CuAu-ordered copper aluminum disulfide, O(S) center, substituted fraction x = 1/32 by DFT (LDA) (remark: doubtful: it includes the strain energy of another functional's geometry) => substitution energy -1.9 eV